Calculated properties

formula  space group  theory  result  experiment
NaMn₂F₆  P3̄1c  DFT-PBE  mass density 3.58 g/cm^3; energy relative to the most stable decomposition products 29 meV per atom; cohesive energy per atom 4.25 eV per atom; DOS at E_F 0.21 per eV per atom  -
PbGd₂TiO₆  Cmc2₁  DFT-r2SCAN  mass density 7.14 g/cm^3; energy relative to the most stable decomposition products 89 meV per atom; cohesive energy per atom 6.35 eV per atom  -
Cu₂MgO₃  Pmmn  DFT-r2SCAN  mass density 5.54 g/cm^3; energy relative to the most stable decomposition products 35 meV per atom; cohesive energy per atom 4.47 eV per atom  -
beta-GaS  P63/mmc  r²SCAN+D4  mass density 3.92 g/cm^3; energy relative to the most stable decomposition products -91 meV per atom  density 3.86 g/cm³ (hexagonal (lamellar))
matlockite-type barium fluorochloride  -  DFT-r2SCAN  mass density 4.53 g/cm^3; energy relative to the most stable decomposition products -54 meV per atom; cohesive energy per atom 5.04 eV per atom  density 4.51 g/cm³ (tetragonal, 291 K)
LaPd₂Ga₃  P6/mmm  DFT-r2SCAN  mass density 8.46 g/cm^3; energy relative to the most stable decomposition products 20 meV per atom; cohesive energy per atom 4.24 eV per atom; DOS at E_F 0.38 per eV per atom  -
Fe₃BN₃  P4mm  DFT-r2SCAN  mass density 5.32 g/cm^3; energy relative to the most stable decomposition products 426 meV per atom; cohesive energy per atom 4.99 eV per atom; DOS at E_F 0.24 per eV per atom  -
Lu₂RuC₂  Pnma  DFT-PBE  mass density 10.45 g/cm^3; energy relative to the most stable decomposition products -14 meV per atom; cohesive energy per atom 6.52 eV per atom; DOS at E_F 0.72 per eV per atom  -